{"compound": "orthorhombic gadolinium uranium selenide (Gd2USe5)", "space_group": "Pnma, no. 62", "method": "r2SCAN meta-GGA", "average Bader volume of Gd [Å3]": 17.7, "average Bader volume of U [Å3]": 19.9, "average Bader volume of Se [Å3]": 29.1}
{"compound": "orthorhombic Cu4OF5", "space_group": "Pmn2_1, no. 31", "method": "r2SCAN meta-GGA", "atomic volume [Å3/atom]": 11.6}